First-principles data

## R3m InGaZnO$_4$ with F substituted for 1% of the O atoms (4.9×10²⁰ cm⁻³), crystal with Ga and Zn in separate layers, periodic array of neutral dopants, site beside 1 Ga and 3 Zn, at the undoped r2SCAN lattice, site symmetry 3m
r2SCAN results
remark: not checked against measurements; another form is close in energy, and other methods may prefer it
mean nearest-neighbour distance of fluorine: 2.188 Å
distance from F to its closest neighboring atom: 2.121 Å
max. F NN distance: 2.387 Å
shift of F away from its nominal lattice site: 0.21 Å
average nearest-neighbor distance of the replaced atom in the undoped crystal: 1.988 Å
mean stress-free linear lattice strain: 0.112 %